## Ga2SeTe2, sheet, on the lattice of Sb2SeTe2
GGA-PBE results
electron work function: 5.39 eV

## TiTe2 (titanium ditelluride), two-dimensional structure
HSEsol results
remark: doubtful: this k-mesh is coarse for a metal
electron work function: 4.92 eV

## MoReS3Se, two-dimensional structure
rVV10 results
remark: doubtful
electron work function: 4.38 eV

## ZrSnTe4, sheet
MS2 results
electron work function: 5.28 eV